Computed values

Task: estimate the r2SCAN meta-GGA result for Ba3Pd7Ga2 (R-3m).
Answer: plasma energy 2.94 eV, rms band velocity at the Fermi level 4.57 ×10⁵ m/s, product of resistivity and mean free path 27.3 ×10⁻¹⁶ Ω m², lowest plasma frequency ω_p 2.43 eV, maximum Drude plasma frequency 3.75 eV and resistivity–mean free path product along the best axis 17.9 ×10⁻¹⁶ Ω m²